First-principles data

crystal; system; theory; remark; result
bare monoclinic HfO2(-111); ordered monolayer of the carboxylic acid C12H22O2 (R-COOH → RCOO* + H*, R = undec-10-enyl, H* on a surface anion); BEEF-vdW on rev-vdW-DF2 geometries; "not checked against measurements; a small difference, which magnifies errors"; grafting energy per additional molecule between grafting densities of 2.29 and 4.58 nm⁻² (negative = favourable) -1.5 eV
bare (0001)-oriented α-Al₂O₃ substrate; ordered monolayer of the phosphonic acid C12H11O3P (R-PO(OH)2 → RPO3H* + H*, R = biphenyl-4-yl, H* on a surface anion); r2SCAN+rVV10 on rev-vdW-DF2 geometries; "not checked against measurements; a small difference, which magnifies errors; at one density or more, protons moved, so the layer isn't quite the equation's product; at one density or more, includes a rearrangement of the surface"; "grafting energy per additional molecule between grafting densities of 2.56 and 3.41 nm⁻² (negative = favourable) -2.1 eV; grafting energy per additional molecule between grafting densities of 3.41 and 5.11 nm⁻² (negative = favourable) -4.5 eV"
clean Ru(0001) surface; inhibitor layer of 1-octanethiol (bound by OctSH → C8H17S* + ½ H2), lateral cell area: 1.57 nm²; r2SCAN+rVV10; this method missed its lab check on layers' densities and losses; "differential reaction energy per molecule between coverages of 3.8 and 4.4 nm⁻² -2.86 eV; differential reaction energy per molecule between coverages of 4.4 and 5.1 nm⁻² -2.19 eV; differential reaction energy per molecule between coverages of 5.1 and 5.7 nm⁻² -2.35 eV; differential reaction energy per molecule between coverages of 5.7 and 6.3 nm⁻² 0.11 eV"
adsorbate-free TiN(100); ordered monolayer of the phosphonic acid C6H7O3P (R-PO(OH)2 → RPO3* + H2, R = phenyl); rev-vdW-DF2; "not checked against measurements; a small difference, which magnifies errors"; "grafting energy per additional molecule between grafting densities of 3.20 and 3.74 nm⁻² (negative = favourable) -0.9 eV; grafting energy per additional molecule between grafting densities of 3.74 and 4.48 nm⁻² (negative = favourable) -2.6 eV"